Q: What does PET-MAD corrected by r²SCAN, by classical dynamics give for tetragonal chalcocite (Cu$_2$S) (element: Cu, temperature: 600, vacancies: 2)?
A: The log₁₀ D*(Cu) (value or upper bound, 600 K, 2% Cu vacancies, MD with a DFT-corrected MLIP) is -4.96 cm²/s, the log₁₀ of the MD-simulated 600 K Cu ionic conductivity σ (Cu vacancy fraction 2%, DFT-corrected machine-learning potential, may be an upper limit) is 0.52 S/cm and the Arrhenius barrier E$_{act}$ for Cu diffusion at a vacancy fraction of 2% on Cu sites, by MD with a DFT-corrected force field is 0.18 eV.